First-principles data

Task: estimate the r2SCAN on HSE06 geometries result for a nearest-neighbor $\mathrm{B_{Si}}$–$\mathrm{H_{i}}$ pair in low quartz (silica) (charge -1, spin 1/2, about C1 symmetry, nucleus: O with 2 Si at 1.60 to 1.63 Å, 2.35 Å from the atom with the most spin) (remark: this charge is never the stable one; in a test radical the isotropic part was over 25% off the all-electron value).
Answer: isotropic part of the ¹⁷O hyperfine tensor -31.1 MHz and ¹⁷O axial hyperfine parameter b with A∥ = a + 2b -4.43 MHz